Calculated properties

PbSrHf₂O₆ (Amm2)
functional: SevenNet-l3i5 (machine-learned potential)
formation energy per atom: -3.0 eV per atom